Crystal	Space group	System	Functional	Result
HgSnBi2	P4/mmm	-	DFT-r2SCAN	N(E) within ~0.4 eV of EF 0.477 states/eV per atom
Ba6NiCu	P-31c	-	DFT-PBEsol	N(E) within ~0.4 eV of EF 0.954 states/eV per atom; Hill-averaged shear modulus GH 8.10 GPa; VRH Young's modulus 20.11 GPa; elastic constant C11 23.77 GPa; elastic constant C12 7.66 GPa; elastic constant C13 6.59 GPa
FeBiO₄	I4₁/a, no. 88	-	r2SCAN-L	N(E) within ~0.4 eV of EF 0.285 states/eV per atom; spin polarization near EF 82.32 %; largest atomic spin magnetic moment 2.515 μB
CSe₂ (carbon diselenide)	P6₃/mmc, no. 194	external pressure of 4 GPa	SCAN	N(E) within ~0.4 eV of EF 0.525 states/eV per atom